Calculated properties

crystal	symmetry	system	functional	remark	result
molybdenum	Im3̄m, cubic	pair of hydrogen and nitrogen interstitials, supercell, N_sites = 108	r2SCAN	-	H-N distance (in the most stable configuration found) 3.89 Å
WOF₄···NH₃ reactant complex on the gas-phase addition pathway to W(NH₂)(OH)F₄	-	spin multiplicity 1	ωB97X-D3(BJ)	-	H-N distance (bond that the reaction breaks) 1.02 Å; H-N Mayer bond order (bond that the reaction breaks) 0.96; W-N distance (bond that the reaction forms) 2.25 Å; W-N Mayer bond order (bond that the reaction forms) 0.52; H-O distance (bond that the reaction forms) 2.85 Å; H-O Mayer bond order (bond that the reaction forms) 0.00
saddle point for the gas-phase MoO₂Cl₂ + NH₃ → MoO(NH₂)(OH)Cl₂ addition	-	singlet reaction channel	ωB97X-D3(BJ)	-	H-N distance (breaking bond) 1.42 Å; H-N Mayer bond order (breaking bond) 0.30; Mo-N distance (forming bond) 2.15 Å; Mo-N Mayer bond order (forming bond) 0.81; H-O distance (forming bond) 1.12 Å; H-O Mayer bond order (forming bond) 0.61
product complex of the gas-phase reaction Si(CH3)2(N(CH3)2)2 + cyclo[NHSiH2NHSiH2] → Si(CH3)2(N(CH3)2)(cyclo[NSiH2NHSiH2]) + HN(CH3)2	-	singlet; second reactant: a molecular model of a silazane ring of two Si; surface modeled: silicon nitride	ωB97X-D3(BJ)	-	H-N distance (bond that the reaction forms) 1.03 Å; H-N Mayer bond order (bond that the reaction forms) 0.91
the transition state of the gas-phase silylation Ta((CH3)3CN)(N(CH3)2)3 + SiH4 → Ta((CH3)3CN)(N(CH3)2)2(SiH3) + HN(CH3)2	-	singlet path	ωB97X-D3(BJ)	-	H-N distance (forming bond) 1.23 Å; H-N Mayer bond order (forming bond) 0.44
gas-phase reaction HN(CH3)2 + Si(O)(OSiH3)2 → Si(OH)(OSiH3)2(N(CH3)2)	-	second reactant: a molecular model of a silanone, which is an Si=O; surface modeled: silica	ωB97X-D3(BJ)	-	H-N distance (broken bond, in the product) 2.97 Å; H-N Mayer bond order (broken bond, in the product) 0.00; H-O distance (new bond in the product) 0.96 Å; H-O Mayer bond order (new bond in the product) 0.93; Si-N distance (new bond in the product) 1.69 Å; Si-N Mayer bond order (new bond in the product) 1.22
the gas-phase reaction Ru(dmbd)(CO)2 + cyclo[NHSiH2NHSiH2] → RuH(cyclo[NSiH2NHSiH2])(dmbd)(CO)2	-	second reactant: a molecular model of a silazane ring of two Si; surface modeled: silicon nitride; dmbd: 2,3-dimethylbutadiene	ωB97X-D3(BJ)	a structure keeps a stray imaginary mode	H-N distance (reacting bond in the second reactant) 1.00 Å; H-N Mayer bond order (reacting bond in the second reactant) 0.96
bimolecular gas-phase addition step NH₃ + RuOF₄ → Ru(NH₂)(OH)F₄	-	-	ωB97X-D3(BJ)	spin-contaminated	H-N distance (broken bond, in the product) 3.35 Å; H-N Mayer bond order (broken bond, in the product) 0.00; Ru-N distance (new bond in the product) 2.03 Å; Ru-N Mayer bond order (new bond in the product) 0.67; H-O distance (new bond in the product) 0.97 Å; H-O Mayer bond order (new bond in the product) 0.93
transition state of the gas-phase protolysis Cu(iPr-amd) + N2H4 → Cu(NH2NH) + HiPr-amd	-	singlet path; HiPr-amd: N,N'-diisopropylacetamidine, iPr-amd: N,N'-diisopropylacetamidinate	ωB97X-D3(BJ)	-	H-N distance (forming bond) 1.28 Å; H-N Mayer bond order (forming bond) 0.47
transition state of the gas-phase reaction Si(CH3)3(N(CH3)2) + SiF(OH)(OSiH3)2 → Si(CH3)3(OSiF(OSiH3)2) + HN(CH3)2	-	singlet path; second reactant: a molecular model of a silanol beside a fluoride; surface modeled: silica	ωB97X-D3(BJ)	-	H-N distance (forming bond) 1.04 Å; H-N Mayer bond order (forming bond) 0.86
product complex of the gas-phase protolysis Rh(Me-amd)(CO)2 + HI → RhI(CO)2 + HMe-amd	-	singlet; HMe-amd: N,N'-dimethylacetamidine, Me-amd: N,N'-dimethylacetamidinate	ωB97X-D3(BJ)	-	H-N distance (bond that the reaction forms) 1.01 Å; H-N Mayer bond order (bond that the reaction forms) 0.94
transition state of the gas-phase reaction Si(CH3)2(N(CH3)2)2 + Si(NH2)(OSiH3)3 → Si(CH3)2(N(CH3)2)(NHSi(OSiH3)3) + HN(CH3)2	-	singlet path; second reactant: a molecular model of an amino group on oxide; surface modeled: silicon oxynitride	ωB97X-D3(BJ)	-	H-N distance (forming bond) 1.05 Å; H-N Mayer bond order (forming bond) 0.83
gas-phase reaction CoCp(CO) + Si(NH2)4 → CoH(NHSi(NH2)3)Cp(CO)	-	second reactant: a molecular model of an amino group; surface modeled: silicon nitride	ωB97X-D3(BJ)	-	H-N distance (broken bond, in the product) 2.31 Å; H-N Mayer bond order (broken bond, in the product) 0.00; Co-H distance (new bond in the product) 1.45 Å; Co-H Mayer bond order (new bond in the product) 0.83; Co-N distance (new bond in the product) 1.91 Å; Co-N Mayer bond order (new bond in the product) 0.79
reactant complex of the gas-phase protolysis Cu(iPr-amd) + N2H4 → Cu(NH2NH) + HiPr-amd	-	singlet; HiPr-amd: N,N'-diisopropylacetamidine, iPr-amd: N,N'-diisopropylacetamidinate	ωB97X-D3(BJ)	-	H-N distance (bond that the reaction forms) 2.38 Å; H-N Mayer bond order (bond that the reaction forms) 0.05
reactant complex of the gas-phase protolysis Cu(Me-amd) + HCOOH → Cu(HCOO) + HMe-amd	-	singlet; HMe-amd: N,N'-dimethylacetamidine, Me-amd: N,N'-dimethylacetamidinate	ωB97X-D3(BJ)	-	H-N distance (bond that the reaction forms) 3.66 Å; H-N Mayer bond order (bond that the reaction forms) 0.00